First-principles data

When BiSc(BO3)2 [R-3] (at 600 K) is calculated with DFT-r2SCAN, the lattice thermal conductivity within one 100 nm grain (a) is 2.6 W/(m K), the lattice thermal conductivity within one 100 nm grain (b) is 2.6 W/(m K) and the lattice thermal conductivity within one 100 nm grain (c) is 1.8 W/(m K).